Simulation summary

electron-induced dipolar dissociation of gaseous SF5 into F⁻ and SF4⁺ by PBE0-D3(BJ)//ωB97X-D3(BJ) (remark: not checked against measurements) -> thermodynamic energy threshold E_thr at 0 K 10.10 eV
the gas-phase dissociative electron attachment e⁻ + ZnMe(GeH3) → Zn(GeH3)⁻ + CH3 by r2SCAN-D4//ωB97X-D3(BJ) (remark: not checked against measurements) -> thermodynamic energy threshold E_thr at 0 K 1.36 eV
gas-phase dissociative electron attachment e⁻ + SnH2(tBu) → SnH(tBu) + H⁻ by B2GP-PLYP-D3(BJ)//ωB97X-D3(BJ) (remark: not checked against measurements) -> thermodynamic energy threshold E_thr at 0 K 1.43 eV
gas-phase dissociative ionization e⁻ + Ru(CO)4(thf) → Ru(CO)3(thf) + CO⁺ + 2 e⁻, thf: tetrahydrofuran by PBE0-D3(BJ)//ωB97X-D3(BJ) (remark: not checked against measurements) -> thermodynamic energy threshold E_thr at 0 K 15.16 eV